Calculations on Hg substituting for In in a sheet of InSbSe3 (1 in 4) with EV93 (remark: doubtful) yield an electron work function of 4.96 eV.

Calculations on the (110) surface of InSb (P42/mnm) (8.4 Å film) with LDA yield an electron work function of 4.77 eV. Experimentally, InSb (F-43m) has a work function of 4.75 eV (single crystal, (110) face, n-type).

Calculations on an ordered Mg0.2Zn0.8Rh(110) slab (P4/mmm, no. 123) (film thickness 4.2 Å) with HISS yield an electron work function of 4.65 eV.

With MVS, we obtain for an InAuPd4(010) slab (C2/m, no. 12) (film thickness 5.9 Å) an electron work function of 4.65 eV.

With r2SCAN, we obtain for a ThSi2-type yttrium disilicide(110) slab (I41/amd, no. 141) (film thickness 8.3 Å) an electron work function of 3.85 eV. Experimentally, YSi2 (phase not stated) has a work function of 3.26 eV.

Calculations on an AlHf2Si2(100) slab (Immm, no. 71) (film thickness 9.6 Å) with PBEsol yield an electron work function of 4.41 eV.

With r2SCAN+SOC, we obtain for a ZrLiSe2(11-20) slab (P-3m1, no. 164) (film thickness 11.0 Å) an electron work function of 4.27 eV.

Calculations on the (111) surface of Mn2Rh6B (Fm-3m) (13.4 Å film) with HSE06 yield an electron work function of 4.59 eV.